Simulation summary

When B4PAs2Sb (space group R3m) (under biaxial strain of +0.5% in the (11-20) plane) is calculated with SevenNet-l3i5 (machine-learned potential), the energy difference ΔE with respect to the unstrained lattice is 0.543 meV per atom and the mean biaxial stress (tension positive) is 1.205 GPa.
We ran DFT (r2SCAN) on ZnTlAlSe3Te (space group P1) ((001) biaxial strain, ε_∥ = -1.5%, ε_⊥ = 0) and found that its energy difference ΔE with respect to the unstrained lattice is 3.574 meV per atom and its mean biaxial stress (tension positive) is -1.419 GPa.